Cu$_2$GeS$_6$Sb$_2$ (I$\bar{4}$2m); optB86b-vdW, from the elastic constants; longitudinal elastic wave velocity of the polycrystalline aggregate 3.40 km s⁻¹; v$_t$ (polycrystal) 1.86 km s⁻¹; Debye temperature θ$_D$ calculated from elastic constants 208 K
CsPaSe3 (Pm-3m); r2SCAN, from the elastic constants; longitudinal elastic wave velocity of the polycrystalline aggregate 4.03 km s⁻¹; v$_t$ (polycrystal) 2.23 km s⁻¹; Debye temperature θ$_D$ calculated from elastic constants 223 K